With r²SCAN+rVV10, we obtain for a (010)-oriented surface of S27Sb17 (P1) (outermost layer S (out of 4 S), subsurface Sb2S3 (out of Sb3S3) and Sb) an E_vac − EF of 5.2 eV.